Calculated properties

r²SCAN predicts that Ag2ZnRuO4 (Pmma) has a formation energy per atom of -0.9 eV per atom. r2SCAN+rVV10 gives Mg3SiPN5 (Pna2_1) a formation energy per atom of -1.3 eV per atom. r2SCAN+U+rVV10 predicts that BaFe2O3(OH)2·7H2O (P-1) has a formation energy per atom of -1.3 eV per atom. r²SCAN gives MoPtMgO6 (P-1) a formation energy per atom of -1.8 eV per atom. PBEsol predicts that ZnNi7 (Fm-3m) has a formation energy per atom of -0.1 eV per atom. r2SCAN+D4 predicts that alpha-GaGeTe has a formation energy per atom of -0.3 eV per atom. r²SCAN predicts that MnRuCu3As (P4/nmm) has a formation energy per atom of 0.0 eV per atom. LDA gives W3V4Ti (P-4m2) a formation energy per atom of 0.0 eV per atom. r2SCAN+rVV10 predicts that InZn2AgTe4 (I-4) has a formation energy per atom of -0.4 eV per atom. r2SCAN+U gives TiCsO2 (I-42d) a formation energy per atom of -2.5 eV per atom. r²SCAN gives Sr5O4 (I4/m) a formation energy per atom of -2.6 eV per atom. r2SCAN+D4 gives C14H6N6Se (P-1) a formation energy per atom of 0.2 eV per atom. r²SCAN predicts that Ru2Ti (P-1) has a formation energy per atom of -0.5 eV per atom. r²SCAN gives Ge2TcO6 (P1) a formation energy per atom of -1.7 eV per atom. r2SCAN+U predicts that Ni5La9O19 (Fmm2) has a formation energy per atom of -2.9 eV per atom. r²SCAN gives Ti2BaSe5 (P2_1/m) a formation energy per atom of -1.6 eV per atom. r²SCAN gives Al2CaO4 (Cmcm) a formation energy per atom of -3.2 eV per atom. Experiment gives Al2CaO4 (P21/c) a formation enthalpy of -556.18 kcal/mol (298 K). r²SCAN gives SnGa2MgO6 (Pna2_1) a formation energy per atom of -2.2 eV per atom. r²SCAN predicts that Zn3GeO4 (P212121) has a formation energy per atom of -1.6 eV per atom. r2SCANh predicts that Ti4GaSbO12 (P2/m) has a formation energy per atom of -2.8 eV per atom. r²SCAN predicts that Ba3Sb2P4 (P4/mmm) has a formation energy per atom of -0.6 eV per atom. r²SCAN gives BaC (C2/m) (no spin) a formation energy per atom of -0.1 eV per atom. r2SCAN+rVV10 gives ScTeI7 (P-1) a formation energy per atom of -0.7 eV per atom. r2SCAN+U predicts that VCaHSiO4 (C2/c) has a formation energy per atom of -2.7 eV per atom.